* amorphous oxide of In and Ga in the atomic ratio 1:1, O atom (neighbours Ga at 1.83 Å (which has 4 O), Ga at 1.87 Å (4 O), In at 2.09 Å (5 O)), melt-quench model no. 3, without defects, 1 eV smearing, energy calibration from the experimental ZnO peak position: r2SCAN with half a core hole (remark: not checked against measurements; a learned potential made the glass) σ$_{peak}$ (O K-edge absorption, 1st of 3 peaks) 0.97 Mb, oxygen K-edge photoabsorption cross section at peak 2 of 3 1.66 Mb, oxygen K-edge X-ray absorption cross section at peak 3 of 3 0.42 Mb
* amorphous-phase Ga$_2$O$_3$, O atom (of a hydroxyl; neighbours Ga at 1.96 Å (which has 4 O), Ga at 2.15 Å (6 O), Ga at 2.25 Å (5 O); H at 0.979 Å; 0.98 Å from the defect) at interstitial H (charge +1; as a hydroxyl; nearest metals Ga at 2.5 Å, Ga at 2.7 Å, Ga at 2.8 Å, Ga at 2.8 Å and Ga at 2.8 Å), 1 eV broadening applied, energy calibrant: measured ZnO peak: r2SCAN with half a core hole (remark: not checked against measurements; a learned potential made the glass) σ$_{peak}$ (O K-edge absorption, 1st of 5 peaks) 1.18 Mb, oxygen K-edge photoabsorption cross section at peak 2 of 5 1.31 Mb, oxygen K-edge X-ray absorption cross section at peak 3 of 5 1.19 Mb, maximum cross-section of the 4th of 5 peaks in the O K-edge absorption spectrum 1.17 Mb, maximum cross-section of the 5th of 5 peaks in the O K-edge absorption spectrum 0.56 Mb
* amorphous multicomponent oxide with In, Ga and Zn cations in a mole ratio of 1:3:2, O atom (neighbours Ga at 1.81 Å (which has 4 O), Zn at 1.99 Å (5 O), Zn at 2.03 Å (4 O)), no defects, quench no. 1, restructured to lower energy, spectral broadening 1 eV, energy calibration based on the experimental peak position of ZnO: LAK with a full core hole on r2SCAN geometries (remark: not checked against measurements; a learned potential made the glass) σ$_{peak}$ (O K-edge absorption, 1st of 2 peaks) 0.93 Mb, oxygen K-edge photoabsorption cross section at peak 2 of 2 0.69 Mb
* amorphous multicomponent oxide with In, Ga and Zn cations in a mole ratio of 2:1:2, mean spectrum of 8 random O atoms, melt-quench model no. 4, without defects, 1 eV smearing, energy calibration from the experimental ZnO peak position: r2SCAN with a full core hole (remark: not checked against measurements; a learned potential made the glass) σ$_{peak}$ (O K-edge absorption, 1st of 2 peaks) 0.99 Mb, oxygen K-edge photoabsorption cross section at peak 2 of 2 0.77 Mb
* amorphous InGaZnO4, mean spectrum of 8 random O atoms, defect-free, quenched sample 2, 1 eV broadening, energy scale calibrated to ZnO's measured peak: LAK with a full core hole on r2SCAN geometries (remark: not checked against measurements; a learned potential made the glass) σ$_{peak}$ (O K-edge absorption, 1st of 2 peaks) 0.88 Mb, oxygen K-edge photoabsorption cross section at peak 2 of 2 0.80 Mb
* amorphous In-Ga-Zn oxide (In:Ga:Zn = 4:1:1), O atom (of a hydroxyl; neighbours Ga at 2.00 Å (which has 6 O), In at 2.18 Å (6 O), In at 2.51 Å (6 O); H at 0.993 Å; 0.99 Å from the defect) at interstitial H (charge +1; as a hydroxyl; nearest metals Ga at 2.4 Å, In at 2.6 Å, In at 2.6 Å, In at 2.9 Å and Ga at 3.2 Å), 1 eV broadening, energy scale calibrated to ZnO's measured peak: LAK with a full core hole on r2SCAN geometries (remark: not checked against measurements; a learned potential made the glass) σ$_{peak}$ (O K-edge absorption, 1st of 3 peaks) 1.08 Mb, oxygen K-edge photoabsorption cross section at peak 2 of 3 1.10 Mb, oxygen K-edge X-ray absorption cross section at peak 3 of 3 0.36 Mb
* amorphous multicomponent oxide with In, Ga and Zn cations in a mole ratio of 1:1:2, O atom (neighbours Zn at 1.92 Å (which has 5 O), Ga at 2.06 Å (6 O), Zn at 2.08 Å (4 O), In at 2.12 Å (6 O)), melt-quench model no. 2, without defects, 1 eV smearing, energy calibration from the experimental ZnO peak position: r2SCAN with half a core hole (remark: not checked against measurements; a learned potential made the glass) σ$_{peak}$ (O K-edge absorption, 1st of 3 peaks) 1.11 Mb, oxygen K-edge photoabsorption cross section at peak 2 of 3 1.02 Mb, oxygen K-edge X-ray absorption cross section at peak 3 of 3 0.50 Mb
* amorphous multicomponent oxide with In, Ga and Zn cations in a mole ratio of 4:2:3, O atom (neighbours Ga at 1.83 Å (which has 4 O), In at 2.11 Å (5 O), In at 2.14 Å (5 O)), melt-quench model no. 2, without defects, 1 eV smearing, energy calibration from the experimental ZnO peak position: r2SCAN with a full core hole (remark: not checked against measurements; a learned potential made the glass) σ$_{peak}$ (O K-edge absorption, 1st of 2 peaks) 0.88 Mb, oxygen K-edge photoabsorption cross section at peak 2 of 2 0.85 Mb
* amorphous In-Ga-Zn oxide (In:Ga:Zn = 3:1:2), O atom (neighbours Ga at 1.79 Å (which has 4 O), Zn at 1.94 Å (4 O), Zn at 2.05 Å (4 O)), defect-free, quenched sample 4, 1 eV broadening, energy scale calibrated to ZnO's measured peak: r2SCAN with half a core hole (remark: not checked against measurements; a learned potential made the glass) σ$_{peak}$ (O K-edge absorption, 1st of 2 peaks) 0.99 Mb, oxygen K-edge photoabsorption cross section at peak 2 of 2 0.43 Mb
* amorphous In-Ga-Zn oxide (In:Ga:Zn = 10:1:1), O atom (neighbours In at 2.14 Å (which has 6 O), In at 2.17 Å (6 O), In at 2.20 Å (6 O)), defect-free, quenched sample 1, 1 eV broadening, energy scale calibrated to ZnO's measured peak: LAK with a full core hole on r2SCAN geometries (remark: not checked against measurements; a learned potential made the glass) σ$_{peak}$ (O K-edge absorption, 1st of 3 peaks) 1.24 Mb, oxygen K-edge photoabsorption cross section at peak 2 of 3 0.77 Mb, oxygen K-edge X-ray absorption cross section at peak 3 of 3 0.38 Mb
* amorphous oxide of In and Ga in the atomic ratio 3:1, O atom (of a hydroxyl; neighbours In at 2.20 Å (which has 6 O), In at 2.27 Å (6 O), In at 2.37 Å (5 O); H at 0.977 Å; 0.98 Å from the defect) at interstitial H (charge +1; as a hydroxyl; nearest metals In at 2.5 Å, In at 2.7 Å, In at 2.7 Å, In at 2.9 Å and In at 3.2 Å), 1 eV broadening applied, energy calibrant: measured ZnO peak: r2SCAN with half a core hole (remark: not checked against measurements; a learned potential made the glass) σ$_{peak}$ (O K-edge absorption, 1st of 3 peaks) 1.26 Mb, oxygen K-edge photoabsorption cross section at peak 2 of 3 0.96 Mb, oxygen K-edge X-ray absorption cross section at peak 3 of 3 0.52 Mb
* amorphous multicomponent oxide with In, Ga and Zn cations in a mole ratio of 1:3:6, O atom (neighbours Ga at 1.79 Å (which has 4 O), Ga at 1.82 Å (4 O), Zn at 2.34 Å (5 O)), melt-quench model no. 2, without defects, 1 eV smearing, energy calibration from the experimental ZnO peak position: r2SCAN with half a core hole (remark: not checked against measurements; a learned potential made the glass) σ$_{peak}$ (O K-edge absorption, 1st of 3 peaks) 1.02 Mb, oxygen K-edge photoabsorption cross section at peak 2 of 3 0.80 Mb, oxygen K-edge X-ray absorption cross section at peak 3 of 3 0.53 Mb
* amorphous oxide of In and Zn in the atomic ratio 1:3, O atom (neighbours Zn at 1.99 Å (which has 4 O), Zn at 2.04 Å (5 O), Zn at 2.05 Å (5 O), In at 2.14 Å (5 O); 3.56 Å from the defect) at an O vacancy (charge 0; the missing O was bonded to 2 In and 2 Zn; nearest metals In at 1.7 Å, Zn at 2.3 Å, In at 2.5 Å, Zn at 2.6 Å and Zn at 3.1 Å), 1 eV broadening applied, energy calibrant: measured ZnO peak: r2SCAN with a full core hole (remark: not checked against measurements; a learned potential made the glass; it may ionize in a larger cell; includes a lasting rearrangement of the glass) O K-edge XAS cross section at the maximum of the sole peak 1.06 Mb
* amorphous multicomponent oxide with In, Ga and Zn cations in a mole ratio of 5:1:6, O atom (neighbours Ga at 1.85 Å (which has 4 O), Zn at 1.94 Å (4 O), Zn at 1.99 Å (5 O)), melt-quench model no. 2, without defects, 1 eV smearing, energy calibration from the experimental ZnO peak position: LAK with a full core hole on r2SCAN geometries (remark: not checked against measurements; a learned potential made the glass) σ$_{peak}$ (O K-edge absorption, 1st of 2 peaks) 1.40 Mb, oxygen K-edge photoabsorption cross section at peak 2 of 2 0.70 Mb
* amorphous oxide of In and Zn in the atomic ratio 1:1, mean spectrum of 32 random O atoms, no defects present, broadening width 1 eV, energy scale anchored to the peak measured in ZnO: r2SCAN with a full core hole (remark: not checked against measurements; a learned potential made the glass) σ$_{peak}$ (O K-edge absorption, 1st of 2 peaks) 0.89 Mb, oxygen K-edge photoabsorption cross section at peak 2 of 2 0.77 Mb
* amorphous multicomponent oxide with In, Ga and Zn cations in a mole ratio of 1:2:1, O atom (neighbours Ga at 1.88 Å (which has 4 O), Ga at 1.94 Å (4 O), In at 2.16 Å (5 O), Zn at 2.29 Å (4 O); 2.33 Å from the defect) at an O vacancy (charge +2; the missing O was bonded to 2 Ga and 1 Zn; nearest metals Zn at 2.2 Å, Ga at 2.3 Å, Ga at 2.3 Å, Ga at 3.0 Å and Ga at 3.2 Å), 1 eV broadening applied, energy calibrant: measured ZnO peak: LAK with a full core hole on r2SCAN geometries (remark: not checked against measurements; a learned potential made the glass) σ$_{peak}$ (O K-edge absorption, 1st of 2 peaks) 1.39 Mb, oxygen K-edge photoabsorption cross section at peak 2 of 2 0.99 Mb